DFT results

Task: estimate the MACE-MPA-0 (machine-learned potential) result for cubic O6 Os1 Rb2 Sr1 in Fm-3m, #225.
Answer: Voigt–Reuss–Hill shear modulus 29.70 GPa, VRH Young's modulus 77.19 GPa, elastic tensor component C11 131.4 GPa, elastic tensor component C12 30.49 GPa, elastic tensor component C44 20.52 GPa and Hill-averaged Poisson ratio 0.299

Task: estimate the HSE result for monoclinic Ba2 Br1 C1 Cl1 N2 in Cm, #8.
Answer: Voigt–Reuss–Hill shear modulus 11.77 GPa, VRH Young's modulus 31.72 GPa, maximum zone-centre phonon frequency ω_max of the modelled cell 2028 cm-1, ΔH_mix relative to Ba2CN2Br2 (C2/m) and Ba2CN2Cl2 (C2/m) 5.333 meV per atom, Hill-averaged Poisson ratio 0.347 and longitudinal wave speed cL in a polycrystal 3.585 km/s

Q: What does GGA-PBEsol give for KRbSe in F-43m?
A: The Voigt–Reuss–Hill shear modulus is 7.44 GPa, the VRH Young's modulus is 19.42 GPa, the elastic tensor component C11 is 28.78 GPa, the elastic tensor component C12 is 10.55 GPa and the elastic tensor component C44 is 6.49 GPa.

Task: estimate the optPBE-vdW result for orthorhombic K2 Li4 P1 Sb1 in Pmm2, #25.
Answer: Voigt–Reuss–Hill shear modulus 12.27 GPa, VRH Young's modulus 30.56 GPa, Hill-averaged Poisson ratio 0.246, longitudinal wave speed cL in a polycrystal 4.099 km/s and shear sound speed (polycrystalline) 2.380 km/s

Task: estimate the SevenNet-l3i5 (machine-learned potential) result for hexagonal Lu1 S1 Se1 Tl1 in P-6m2, #187.
Answer: Voigt–Reuss–Hill shear modulus 19.83 GPa, VRH Young's modulus 51.56 GPa, elastic tensor component C11 76.40 GPa, elastic tensor component C12 28.33 GPa, elastic tensor component C13 27.25 GPa and elastic tensor component C33 68.59 GPa

Task: estimate the SevenNet-0 (machine-learned potential) result for rhombohedral C1 Hf1 Se1 Zr1 in R3m, #160.
Answer: Voigt–Reuss–Hill shear modulus 65.24 GPa, VRH Young's modulus 169.3 GPa, elastic tensor component C11 220.7 GPa, elastic tensor component C12 76.17 GPa, elastic tensor component C13 92.94 GPa and elastic tensor component C33 309.9 GPa

Task: estimate the PET-OMat-S (machine-learned potential) result for tetragonal Cu1 La1 Y2 in P4mm, #99.
Answer: Voigt–Reuss–Hill shear modulus 18.77 GPa, VRH Young's modulus 48.81 GPa, elastic tensor component C11 69.28 GPa, elastic tensor component C12 25.29 GPa, elastic tensor component C13 32.83 GPa and elastic tensor component C33 48.53 GPa

Q: What does GGA-PBEsol give for cubic ordered Mo0.25W0.75O2 in Pm-3m, #221?
A: The Voigt–Reuss–Hill shear modulus is 171.5 GPa, the VRH Young's modulus is 433.8 GPa, the maximum zone-centre phonon frequency ω_max of the modelled cell is 667.5 cm-1, the highest spin moment of any atom is 1.470 μ_B, the Hill-averaged Poisson ratio is 0.264 and the longitudinal wave speed cL in a polycrystal is 7.019 km/s.

Q: What does GGA-PBEsol give for orthorhombic Cd1 Hg2 S3 in Cmc2_1, #36?
A: The Voigt–Reuss–Hill shear modulus is 16.07 GPa, the VRH Young's modulus is 44.28 GPa, the Hill-averaged Poisson ratio is 0.378, the longitudinal wave speed cL in a polycrystal is 3.488 km/s, the shear sound speed (polycrystalline) is 1.547 km/s and the elastic-constant Debye temperature TD is 177.5 K.

Task: estimate the PET-OMAD-S (machine-learned potential) result for tetragonal La1 Y1 in P4/mmm, #123.
Answer: Voigt–Reuss–Hill shear modulus 10.81 GPa, VRH Young's modulus 28.98 GPa, maximum zone-centre phonon frequency ω_max of the modelled cell 121.8 cm-1, Hill-averaged Poisson ratio 0.341, longitudinal wave speed cL in a polycrystal 2.776 km/s and shear sound speed (polycrystalline) 1.364 km/s

Task: estimate the SevenNet-0 (machine-learned potential) result for tetragonal Ba1 Ga2 Pt2 in I4/mmm, #139.
Answer: Voigt–Reuss–Hill shear modulus 18.08 GPa, VRH Young's modulus 50.81 GPa, elastic tensor component C11 108.8 GPa, elastic tensor component C12 65.40 GPa, elastic tensor component C13 88.08 GPa and elastic tensor component C33 124.8 GPa

Task: estimate the MACE-MPA-0 (machine-learned potential) result for monoclinic C6 Co3 Lu2 Sc1 in C2, #5.
Answer: Voigt–Reuss–Hill shear modulus 104.2 GPa, VRH Young's modulus 264.3 GPa, maximum zone-centre phonon frequency ω_max of the modelled cell 1270 cm-1, ΔH_mix relative to ScCoC2 (Amm2) and LuCoC2 (Amm2) 9.578 meV per atom, Hill-averaged Poisson ratio 0.269 and longitudinal wave speed cL in a polycrystal 6.438 km/s

Q: What does GGA-PBEsol give for rhombohedral Ba1 Cl3 I1 Sr1 in R3m, #160?
A: The Voigt–Reuss–Hill shear modulus is 10.10 GPa, the VRH Young's modulus is 26.55 GPa, the maximum zone-centre phonon frequency ω_max of the modelled cell is 189.7 cm-1, the Hill-averaged Poisson ratio is 0.315, the longitudinal wave speed cL in a polycrystal is 3.158 km/s and the shear sound speed (polycrystalline) is 1.641 km/s.

Task: estimate the r²SCAN result for tetragonal As1 Bi2 In4 P1 in P-42m, #111.
Answer: Voigt–Reuss–Hill shear modulus 21.41 GPa, VRH Young's modulus 55.69 GPa, elastic tensor component C11 66.07 GPa, elastic tensor component C12 37.10 GPa, elastic tensor component C13 36.37 GPa and elastic tensor component C33 67.27 GPa

Task: estimate the r²SCAN result for triclinic Al1 In1 O8 Os2 in P-1, #2 (remark: doubtful).
Answer: Voigt–Reuss–Hill shear modulus 103.2 GPa, VRH Young's modulus 269.1 GPa, maximum zone-centre phonon frequency ω_max of the modelled cell 759.9 cm-1, ΔH_mix relative to OsAlO4 (P21/c) and OsInO4 (P21/c) 11.00 meV per atom, Hill-averaged Poisson ratio 0.304 and longitudinal wave speed cL in a polycrystal 6.634 km/s

Task: estimate the SevenNet-l3i5 (machine-learned potential) result for AlScGe2O7 in C2.
Answer: Voigt–Reuss–Hill shear modulus 51.78 GPa, VRH Young's modulus 139.0 GPa, Hill-averaged Poisson ratio 0.342, longitudinal wave speed cL in a polycrystal 7.119 km/s, shear sound speed (polycrystalline) 3.489 km/s and elastic-constant Debye temperature TD 514.1 K